DFT results

| Compound | Space group | Case | Theory | Volume [Å3/atom] |
|---|---|---|---|---|
| VPd2Au | P4/mmm | -0.75% uniaxial strain along [100] | HISS+SOC | 15 |
| GaAl5N5P | P3m1, no. 156 | +2% equibiaxial strain in (0001) | MACE-MPA-0 (machine-learned potential) | 12 |
| CdAlGaSe3Te | P1, no. 1 | +1.5% equibiaxial strain in (100) | PET-MAD-S 1.6+D3(BJ) (machine-learned potential) | 28 |
| BaCaOsO6 | P3 | - | DFT (r2SCAN) | 13 |